Simulation summary

At the r2SCAN level, Al2SrBaO5 (P4/mmm) shows a computed band gap Eg of 2.37 eV.